DFT results

r²SCAN gives In6PNAs2Sb2 (space group Cm) an average distance from P to its 4 nearest neighbors of 2.600 Å and an average distance from N to its 4 nearest neighbors of 2.292 Å. GGA-PBE predicts that monoclinic Al₂AsGa₂NP₂ (space group Cm) has an average distance from P to its 4 nearest neighbors of 2.365 Å and an average distance from As to its 4 nearest neighbors of 2.486 Å. GGA-PBE gives thortveitite-type Mn₂O₇P₂ an average distance from P to its 4 nearest neighbors of 1.555 Å. GGA-PBEsol predicts that yavapaiite-type BaMoO₈P₂ has an average distance from P to its 4 nearest neighbors of 1.546 Å.